The point defect W_{Ta} (site 2 of 2) in Ta2Nb2AsP3 (#5) (1 out of 8) was studied in PBE (remark: doubtful: it includes the strain energy of another functional's geometry), where its substitutional energy equals 1.2 eV.